First-principles data

crystal & space group & case & functional & remark & result \\
\hline
ScAlO3 perovskite & Pnma & As substituting for Al, 1 in 8 & HSE & - & calculated largest energy gap near the Fermi level 4.012 eV; calculated energy gap between occupied and unoccupied states 4.012 eV \\
Cd3ZnSTe3 & R3m & - & optPBE-vdW & doubtful: the gap is so narrow that the bands may be inverted & electron effective mass m* 0.05 mₑ \\